With GGA-PBEsol, we obtain for tin replacing antimony (site 3 of 5) in AsGa4In2Sb5 (space group P3m1, no. 156) (1/15 substitution) (remark: doubtful) a substitutional energy of 0.62 eV. Calculations on germanium replacing silicon in CaFe2Si2 (space group I4/mmm, no. 139) (1/10 substitution) with HSE06 (remark: doubtful: it includes the strain energy of another functional's geometry) yield a substitutional energy of -0.13 eV.